{"compound": "Mn3Fe3Pb2", "space_group": "P-6m2", "system": "on the lattice of Mn3Fe3Sn2", "method": "DFT (LDA)", "magnetic moment per atom [μ_B/atom]": 1.30}
{"compound": "Ni₃Pt₃CoFe", "space_group": "P4̄m2", "method": "SevenNet-l3i5 (machine-learned potential)", "lowest Γ-point phonon frequency excluding acoustic modes (imaginary reported as negative) [cm-1]": 78.43}